* GaAs, gold at an interstitial site (Au_i), spin magnetic moments of 1 and 0 μB in charge states 0 and -1, respectively, metastable in charge state -1: HISS (remark: one charge is never the lowest (negative U); such barriers missed their lab check, and real ones can be far lower) electron capture barrier E_b (classical, CCD, initial charge state q = 0) 0.00 eV, ΔE_b for e⁻ capture (Marcus), initial charge state 0 0.00 eV
* glassy Zr2Al2O7, reaction Zr-O + NH3 → Zr-NH2 + H-O of one molecule with one Zr-O bond, molecule placed beside a representative 2.17 Å Zr–O bond prior to reaction, attacked Zr with 7 O neighbours, leaving O with 1 Al and 2 Zr at 97°, 107° to the bond: r2SCAN+rVV10 (remark: a learned potential made the glass; other bonds change too) Bader atomic charge Q of the attacked zirconium centre 2.66 e, Bader charge of the leaving oxygen -1.41 e, net Bader charge on the reacting molecule's N -1.28 e, QTAIM charge of the transferred H atom 0.43 e
* fluorite CaF2, nitrogen at an interstitial site (N_i), in the most stable geometry along its diffusion pathway: HSE06 (remark: the supercell may bias an open shell's anisotropy; not checked against measurements) P_min (q = +1, E_F at VBM), lowest principal value of the elastic dipole tensor P_ij (P > 0 for expansion) 4.1 eV, intermediate principal double-force moment of the defect (elastic dipole, positive = expansive), charge +1, Fermi level at the top of the valence band 8.6 eV, highest elastic dipole principal value for the defect with charge +1, Fermi level at the top of the valence band (expansion positive) 8.6 eV
* fully dehydroxylated, siloxane-bridged α-quartz SiO2(0001) following uptake of 4.9 HF/nm² on the clean surface, 1.44 nm² surface cell: rev-vdW-DF2//r2SCAN+rVV10 (remark: a rebuilt layer, which a real surface needn't reach) modification-induced vacuum level shift, measured against the potential deep inside the slab -0.03 eV
* amorphous indium-zinc oxide (1:2 In:Zn), O atom (bonded to 1 In and 2 Zn; 2.73 Å from the defect) at an O vacancy holding two H (charge 0; as two H on metals; the missing O was bonded to 2 In and 2 Zn; nearest metals Zn at 1.9 Å, In at 2.4 Å, Zn at 2.6 Å, In at 2.8 Å and Zn at 3.0 Å): r2SCAN (remark: not checked against measurements; a learned potential made the glass; with the core hole its sign may differ) initial-state O 1s core-level binding energy shift relative to the O average in the defect-free film -0.25 eV, initial-state ΔBE(O 1s) vs. the same atom without the defect -0.24 eV
* adsorbate-free Ge(100) with buckled Ge-Ge dimers in a p(2×2) arrangement, C atom (in C4H10N; bonded to 3 H and C; one of 2 alike) of the adsorbed product of the step SiH2(NEt2)2 → SiH2(NEt2)* + NEt2*, surface coverage 0.78 nm⁻²: r2SCAN ΔSCF on r2SCAN+rVV10 geometries (remark: not checked against measurements; the product may have lower forms) ΔBE(C 1s) relative to the C bonded to 3 H and C in gaseous bis(diethylamino)silane -0.56 eV, initial-state part of the C 1s shift (relative to C bonded to 3 H and C in gaseous SiH2(NEt2)2) 0.73 eV, final-state (screening) part of the C 1s shift (relative to C bonded to 3 H and C in gaseous SiH2(NEt2)2) -1.29 eV
* a-In–Ga–Zn–O with cation ratio In:Ga:Zn = 5:1:3, In atom (bonded to 6 O; 3.52 Å from the defect) at an O vacancy holding one H (charge -1; as H on metal; the missing O was bonded to 2 In and 2 Zn; nearest metals In at 1.6 Å, In at 2.0 Å, Zn at 2.1 Å, Zn at 3.2 Å and Zn at 3.5 Å): r2SCAN (remark: such values missed their lab check, which had only other elements; a learned potential made the glass; metals trap two of the electrons, and in HSE06 such forms are almost never as stable as charge +1) QCC C_Q for In-115 -201 MHz, η (EFG) 0.33
* single Cr adatom at a close-packed step on vicinal Rh(100): r2SCAN+rVV10 (remark: this method missed its lab check on metal adatoms; the program warned about an electronic state; functionals disagree on its spin; the slab's magnetism may be an artefact) adsorption energy at the step foot, relative to the free atom (negative = bound) -4.188 eV
* ZnMgSe2 (P-4m2, tetragonal), tin substituting for magnesium (Sn_Mg), chemically ordered alloy: HSE06 ZPL for capture of a valence-band hole (initial charge state +1) 1.51 eV, d_FC (hole capture, initial charge state +1) 0.60 eV, mean phonon energy of the q → q + 1 hole-capture transition with q = +1 22 meV, lower bound on the Huang–Rhys factor S for hole capture in charge state +1 26.9, ΔE_b (classical, nonradiative hole capture, q = +1) 0.34 eV, emission peak energy for radiative hole capture in charge state +1 0.90 eV
* elementary step Al(CH3)3Cl(ads) + Cu(ads) → Al(CH3)2Cl(ads) + Cu(CH3)(ads) on θ-CuAl2(101) (Al/Cu termination): optB88-vdW//rev-vdW-DF2 (remark: this method puts whole depositions too far uphill) reaction energy at infinite separation of the adsorbed species -0.39 eV
* dissociation of adsorbed SiH3N(CH3)2 into adsorbed N(CH3)2 and SiH3 on the Si-terminated NbSi2(10-12) surface precovered with 13.7 silicon atoms per nm², surface cell area 1.53 nm²: rev-vdW-DF2 (remark: not checked against measurements; the surface itself rearranges; the layer rearranges into a higher form than its reference, and a lower one may exist; the layer has a lower arrangement that the search missed) reaction energy at infinite separation of the adsorbed species -0.50 eV
* reaction Al(N(CH3)2)3* + ZrCp2Cl2* → Al(N(CH3)2)3Cl* + ZrCp2Cl* on Al-terminated D023-ZrAl3(110): harmonic transition-state theory on r2SCAN+rVV10//rev-vdW-DF2 (remark: the same calculation in rev-vdW-DF2 missed its lab check on barriers) log10 of the forward rate coefficient in s⁻¹ per surface site at 200 °C, for unit coverages of the reactants -1.5, log10 of the forward rate coefficient in s⁻¹ per surface site at 300 °C, for unit coverages of the reactants 0.9, log10 of the forward rate coefficient in s⁻¹ per surface site at 400 °C, for unit coverages of the reactants 2.6, log10 of the reverse reaction rate per site in s⁻¹ at unit coverages and 300 °C 1.8
* S in place of one Mo atom 5.2 Å below the Mo(111) surface: r2SCAN+rVV10 on rescaled rev-vdW-DF2 geometries (remark: the same calculation in rev-vdW-DF2 missed its lab check on pure metals) incorporation energy of S in place of Mo (vs. gaseous H2S less H2 for S, crystalline Mo for the removed atom) 1.68 eV
* amorphous In-Ga-Zn oxide (In:Ga:Zn = 3:2:1), O atom (neighbours Ga at 1.80 Å (which has 4 O), In at 2.15 Å (6 O), In at 2.22 Å (6 O); 2.6 Å from the defect) at an O vacancy (charge 0; the missing O was bonded to 1 In, 2 Ga and 1 Zn; nearest metals Ga at 1.8 Å, In at 1.8 Å, Zn at 2.5 Å, Ga at 2.5 Å and Ga at 3.5 Å): r2SCAN with half a core hole (remark: such values missed their lab check; a learned potential made the glass) O K-edge absorption onset shift relative to the same atom without the defect 0.24 eV, centre-of-gravity shift of the O K-edge absorption spectrum with respect to the same atom in the defect-free cell 0.00 eV
* hydroxylated (0001) slab of hexagonal La2O3 (OH coverage: 10.0 nm⁻²), C atom (bonded to N and 2 C) of intact adsorbed aniline, surface coverage 0.83 nm⁻²: HSE06 ΔSCF on r2SCAN+rVV10 geometries (remark: its lab check passed, but had no case like this; one of several forms of this termination; the surface is metastable, as it has a lower form; a bond of the surface opens; a little less sure, as it converged slowly) C 1s BE (vs. E_vac of the adsorbate-free surface, one-point calibration to experiment) 290.44 eV
* Si–H-terminated 4H-SiC(0001) (one H on each outermost Si), recoil ejection of SiH from the surface, center-of-mass impulse on SiH along the outward normal, with its Si atom 1.49 Å below the highest atom and 3 Si-C bonds to the substrate, cell area 0.98 nm², T = 0 K: RPBE on r2SCAN geometries (remark: not checked against measurements) energy cost of removing a neutral SiH group with both fragment and surface held rigid 9.41 eV
* GaN, fluorine substituting for nitrogen neighboring sulfur substituting for nitrogen (F_N–S_N), M_tot = 1 μ_B at q = +2, M_tot = 0 μ_B at q = +1: HSE06 (remark: one charge is never the lowest (negative U); the pair isn't bound at some charges; such values missed their lab check) photoluminescence linewidth at 0 K for recombination of a conduction-band electron with the defect in charge state +2 0.41 eV, free-to-bound emission linewidth at 0 K (hole capture in charge state +1) 0.43 eV
* amorphous indium-zinc oxide (1:1 In:Zn), Zn atom (bonded to 4 O at 1.88 to 2.11 Å), pristine, quenched model 7: LAK on r2SCAN geometries (remark: such values missed their lab check; a learned potential made the glass) ⁶⁷Zn quadrupolar coupling constant C_Q -26.5 MHz
* S substituting for Si at the Σ3 (112)[1-10] symmetric tilt grain boundary in fluorite CoSi2, one solute atom per 1.04 nm²: PBEsol (remark: not checked against measurements; the fracture surfaces are metastable) effect of solute on work of separation, per solute atom, Rice-Wang (positive = cohesion-enhancing, negative = embrittling), ground-state solute site on either fracture surface -1.89 eV
* Co (Fm-3m, cubic), fluorine substituting for cobalt at an off-centre position, 108 atoms in the defect-free supercell: r2SCAN atomic magnetic moment of fluorine 0.08 μ_B
* cyclo[CCCHCHCH]* → cyclo[CCCCHCH]* + H* on Si/Ti-terminated Ti5Si3(0001): optB88-vdW//rev-vdW-DF2 (remark: not checked against measurements; the program warned about an electronic state) reaction energy at infinite separation of the adsorbed species -0.93 eV
* the reaction Ti(N(CH3)2)3Cp(g) + SiCl4(g) → TiSi(s) + 4 C2H4(g) + 3 HCN(g) + 4 HCl(g): rev-vdW-DF2 (remark: this method missed its lab check, putting depositions too far uphill) reaction energy (electronic) 11.09 eV, ΔG_rxn (200 °C, each gas at 1 bar) 3.57 eV, ΔG_rxn (300 °C, each gas at 1 bar) 2.19 eV, ΔG_rxn (400 °C, each gas at 1 bar) 0.82 eV
* a-In–Ga–Zn–O with cation ratio In:Ga:Zn = 1:1:2, O atom (neighbours Zn at 1.87 Å (which has 3 O), Zn at 1.94 Å (4 O), Zn at 1.94 Å (5 O); 3.26 Å from the defect) at an O vacancy holding one H (charge -1; as H on metal; the missing O was bonded to 2 In and 2 Zn; nearest metals Zn at 1.7 Å, Zn at 2.0 Å, In at 2.1 Å, In at 2.1 Å and In at 3.1 Å): r2SCAN (remark: not checked against measurements; a learned potential made the glass; it may ionize in a larger cell; metals trap two of the electrons, and in HSE06 such forms are almost never as stable as charge +1; without the cell's charged background, about 0.2 eV higher per unit of positive charge; with the core hole its sign may differ) initial-state O 1s core-level binding energy shift relative to the O average in the defect-free film -0.89 eV, initial-state ΔBE(O 1s) vs. the same atom without the defect -0.89 eV
* rutile SnO2, mercury substituting for tin (Hg_Sn), charge 0, spin 1, about D2h symmetry, nucleus: Hg with 6 O at 2.13 to 2.17 Å, part of the defect and with the most spin: HSE06 (remark: the isotropic part lacks core polarization) Fermi contact hyperfine coupling of ¹⁹⁹Hg -1530 MHz, anisotropic ¹⁹⁹Hg hyperfine constant b (A∥ = a + 2b) -17.5 MHz
* Al-terminated NiAl(100) surface with one Al atom at 5.7 Å depth replaced by S: r2SCAN+rVV10 on rescaled rev-vdW-DF2 geometries (remark: the same calculation in rev-vdW-DF2 missed its lab check on pure metals; the clean slab may be magnetic) incorporation energy of S in place of Al (vs. gaseous H2S less H2 for S, crystalline Al for the removed atom) 2.91 eV
* rutile (TiO2)_16 cell with B occupying 3 of the Ti sites and 1 of the interstitial sites, lowest-energy config. found, stress = 0, SG P1, ideal rutile axes, a ≤ b: r2SCAN+rVV10 (remark: not checked against measurements; the rutile cell can't hold a distortion that may lower it; the cell is polar, so this may be a frozen ferroelectric's response; undoped rutile TiO2 comes out much too soft; includes local shifts around the defects) P_ion (formal charges) 38.9 μC/cm²
* amorphous gallium-zinc oxide (1:1 Ga:Zn), O atom (bonded to 2 Ga and 1 Zn at 1.86 to 1.93 Å), pristine, quenched model 7: LAK on r2SCAN geometries (remark: such values missed their lab check; a learned potential made the glass) ¹⁷O NMR quadrupolar coupling parameter C_Q 4.62 MHz
* one Na atom on free-standing graphene with a single C vacancy, at 2% biaxial tension: r2SCAN+rVV10 (remark: this method missed its lab check; the saddle is unconfirmed) transition-state energy of through-layer migration, adatom on the pristine layer as reference 3.81 eV
* glassy Ga2O3, reaction Ga-O + HF → Ga-F + H-O of one molecule with one Ga-O bond, bond selected as typical, Ga–O distance 2.01 Å, first shell of 6 O for the attacked Ga and 3 Ga for the leaving O, Ga–O–Ga angles involving the bond 107°, 131°: r2SCAN+rVV10 (remark: this method missed its lab check on reaction energies; a learned potential made the glass; other bonds change too; the search is unsure in glasses with a metal; the molecule falls apart with no barrier; the attacked bond doesn't fully break) energy change on reaction, starting from the free gas and the gas-free glass (negative when favoured) -0.45 eV
* reaction Ru(Me-amd)2(CO)2* + O* → Ru(CH3NC(CH3)NCH2)(Me-amd)(CO)2* + OH* on Ru(0001) precovered with 5.0 O per nm², 1.59 nm² cell, Me-amd: N,N'-dimethylacetamidinate: r2SCAN+rVV10//rev-vdW-DF2 (remark: the same calculation in rev-vdW-DF2 missed its lab check on clean surfaces' barriers; the clean surface was searched harder than the layer; the clean surface's cell may differ in width) coverage-induced shift of the transition-state energy from its clean-surface value, both relative to the gas phase 1.64 eV
* CuAu-I ordered GaInAs2, sulfur substituting for arsenic neighboring a vacant indium site (S_As–Va_In), ordered alloy, lowest-energy configuration for each charge state: DD-r2SCAN (remark: not checked against measurements) P_min (q = -1, E_F at VBM), lowest principal value of the elastic dipole tensor P_ij (P > 0 for expansion) -18.6 eV, intermediate principal double-force moment of the defect (elastic dipole, positive = expansive), charge -1, Fermi level at the top of the valence band -10.2 eV, highest elastic dipole principal value for the defect with charge -1, Fermi level at the top of the valence band (expansion positive) -5.1 eV
* InGaZnO4 quenched into the amorphous state at 270 K ps⁻¹, O atom (neighbours Ga at 1.84 Å (which has 4 O), Zn at 1.97 Å (4 O), In at 2.08 Å (3 O); 2.93 Å from the defect) at an O vacancy with one H 3.5 Å away (charge -1; as H on metal; the missing O was bonded to 1 In and 3 Zn; the metals nearest to the vacant site are In at 1.6 Å, In at 1.8 Å, Zn at 2.0 Å, Zn at 3.6 Å and In at 3.9 Å): HSE06 ΔSCF on r2SCAN geometries (remark: not checked against measurements; a learned potential made the glass; metals trap two of the electrons, and in HSE06 such forms are almost never as stable as charge +1; includes a lasting rearrangement of the glass; without the cell's charged background, about 0.2 eV higher per unit of positive charge) ΔBE(O 1s) relative to the O mean in the defect-free film 0.64 eV